Task: estimate the LAK result for HfTa2Si2 (P4/mbm).
Answer: mean density of states in a window of roughly ±0.2 eV centred on EF 0.189 states/eV per atom